crystal; symmetry; system; method; remark; change in the rigid work of separation per Be atom (from the pure crystal's) [eV]; peak traction (in rigid separation, estimated at r2SCAN's peak opening) [GPa]; relative change in the peak traction (from the pure crystal's, estimated at r2SCAN's peak opening) [%]
cubic copper (Cu); No. 225; (100) cleavage through a layer of substitutional Be on Cu sites, beryllium sheet concentration 3.92/nm², equivalent to 1 in every 4 primitive planar cells, neutral supercell, split at an interlayer distance of 1.79 Å; RPBE on rescaled r2SCAN geometries; not checked against measurements; 0.31; 19.0; 4.4